Simulation summary

| formula | symmetry | theory | result |
|---|---|---|---|
| Y-Zr compound Y2Zr | I4/mmm, no. 139 | DFT-r2SCAN | elastic constant (C11) 81.4 GPa; elastic constant (C12) 3.4 GPa; elastic constant (C13) 34.2 GPa; elastic constant (C33) 58.0 GPa; elastic constant (C44) 33.1 GPa; elastic constant (C66) 11.4 GPa |
| La-Ni-Cu compound LaNi4Cu | P-6m2, no. 187 | DFT-r2SCAN | elastic constant (C11) 207 GPa; elastic constant (C12) 107 GPa; elastic constant (C13) 94.3 GPa; elastic constant (C33) 263 GPa; elastic constant (C44) 61.7 GPa |
| Na2N2O3·H2O | Pbcm, no. 57 | DFT-r2SCAN | elastic constant (C44) 11.7 GPa; elastic constant (C55) 3.5 GPa; elastic constant (C66) 20.4 GPa |
| Y8C5 | C2/m | DFT-r2SCAN | elastic constant (C46) 1.9 GPa |
| NiFeNbO4F2 | Pm, no. 6 | r2SCAN+U | elastic constant (C46) -0.1 GPa |
| Ba3Ga2Ge4O14 | P321 | DFT-r2SCAN | elastic constant (C11) 175 GPa; elastic constant (C12) 78.9 GPa; elastic constant (C13) 78.2 GPa; elastic constant (C33) 177 GPa; elastic constant (C44) 62.3 GPa; elastic constant (C14) -11.0 GPa |
| ZnInGaTe2Se2 | P1 | r2SCAN+rVV10 | elastic constant (C11) 52.4 GPa; elastic constant (C12) 24.9 GPa; elastic constant (C13) 31.6 GPa; elastic constant (C22) 53.3 GPa; elastic constant (C23) 30.6 GPa; elastic constant (C33) 56.2 GPa |
| Li6B4O9 | P21/c, no. 14 | DFT-r2SCAN | elastic constant (C44) 55.2 GPa; elastic constant (C55) 9.6 GPa; elastic constant (C66) 14.4 GPa; elastic constant (C15) 7.9 GPa; elastic constant (C25) 13.4 GPa; elastic constant (C35) 13.2 GPa |
| SrTa4S8 | P-1 | r2SCAN+rVV10 | elastic constant (C44) 18.0 GPa; elastic constant (C55) 21.6 GPa; elastic constant (C66) 69.5 GPa; elastic constant (C14) 0.0 GPa; elastic constant (C15) 2.0 GPa; elastic constant (C16) 0.0 GPa |
| Hf2Mo3Cr | R-3m | DFT-r2SCAN | elastic constant (C11) 308 GPa; elastic constant (C12) 167 GPa; elastic constant (C13) 131 GPa; elastic constant (C33) 215 GPa; elastic constant (C44) 57.1 GPa; elastic constant (C14) 3.0 GPa |
| Pd-Pb compound PdPb2 | I4/mcm, no. 140 | DFT-r2SCAN | elastic constant (C11) 112 GPa; elastic constant (C12) 59.1 GPa; elastic constant (C13) 56.0 GPa; elastic constant (C33) 104 GPa; elastic constant (C44) 13.4 GPa; elastic constant (C66) 23.1 GPa |
| thallium monotelluride (TlTe) | I4/mcm, no. 140 | r2SCAN+rVV10 | elastic constant (C11) 51.1 GPa; elastic constant (C12) 26.1 GPa; elastic constant (C13) 17.9 GPa; elastic constant (C33) 73.2 GPa; elastic constant (C44) 10.7 GPa; elastic constant (C66) 22.3 GPa |
| holmium chromium germanide HoCr6Ge6 | Amm2, no. 38 | DFT-r2SCAN | elastic constant (C44) 80.8 GPa; elastic constant (C55) 86.6 GPa; elastic constant (C66) 86.8 GPa |
| Y-Cu-Au compound Y5CuAu4 | P4/mmm, no. 123 | DFT-r2SCAN | elastic constant (C11) 136 GPa; elastic constant (C12) 67.0 GPa; elastic constant (C13) 67.1 GPa; elastic constant (C33) 137 GPa; elastic constant (C44) 35.1 GPa; elastic constant (C66) 35.2 GPa |
| CrFe | Cmme | DFT-r2SCAN | elastic constant (C44) 98.6 GPa; elastic constant (C55) 104 GPa; elastic constant (C66) 115 GPa |
| Sr2LaSbO6 | P21/c, no. 14 | DFT-r2SCAN | elastic constant (C11) 197 GPa; elastic constant (C12) 113 GPa; elastic constant (C13) 80.2 GPa; elastic constant (C22) 211 GPa; elastic constant (C23) 75.5 GPa; elastic constant (C33) 226 GPa |
| C26H36N4O8Zn | P-1, no. 2 | r2SCAN+rVV10 | elastic constant (C11) 17.9 GPa; elastic constant (C12) 9.0 GPa; elastic constant (C13) 14.3 GPa; elastic constant (C22) 20.6 GPa; elastic constant (C23) 9.6 GPa; elastic constant (C33) 57.2 GPa |
| C9H14AgN5S3 | P63/m | r2SCAN+rVV10 | elastic constant (C11) 37.6 GPa; elastic constant (C12) 18.0 GPa; elastic constant (C13) 15.3 GPa; elastic constant (C33) 53.4 GPa; elastic constant (C44) 8.7 GPa |
| yttrium nickel gallium silicide Y2Ni4GaSi3 | P-4m2, no. 115 | DFT-r2SCAN | elastic constant (C11) 243 GPa; elastic constant (C12) 69.7 GPa; elastic constant (C13) 115 GPa; elastic constant (C33) 217 GPa; elastic constant (C44) 84.0 GPa; elastic constant (C66) 51.9 GPa |
| barium yttrium copper oxide Ba6YCu3O11 | Cm, no. 8 | DFT-r2SCAN | elastic constant (C46) -0.2 GPa |
| CH4NaO7P2Sm | P21/c, no. 14 | r2SCAN+rVV10 | elastic constant (C44) 32.7 GPa; elastic constant (C55) 49.5 GPa; elastic constant (C66) 29.2 GPa; elastic constant (C15) 14.6 GPa; elastic constant (C25) -2.0 GPa; elastic constant (C35) 9.8 GPa |
| HgAsP | P1, no. 1 | DFT-r2SCAN | elastic constant (C24) -5.0 GPa; elastic constant (C25) -1.4 GPa; elastic constant (C26) -8.9 GPa; elastic constant (C34) -7.6 GPa; elastic constant (C35) -11.8 GPa; elastic constant (C36) 7.2 GPa |
| AlCrO3 | R-3 | r2SCAN+U | elastic constant (C15) 33.6 GPa |
| BaCu2BS4 | I-42m | DFT-r2SCAN | elastic constant (C11) 118 GPa; elastic constant (C12) 77.1 GPa; elastic constant (C13) 54.2 GPa; elastic constant (C33) 84.0 GPa; elastic constant (C44) 28.6 GPa; elastic constant (C66) 55.2 GPa |